Simulation summary

Calculations on the V2S3 (10-11) surface [R-3c, No. 167] (4.6 Å thick film) with HSE06 hybrid DFT yield a largest single-site spin moment (m_max) of 2.006 μB.